Calculated properties

monoclinic Ga<sub>4</sub>PAsSb<sub>2</sub> [Cm, #8] | DFT (PBEsol) | minimum atomic pair distance r<sub>min</sub>: 2.363 Å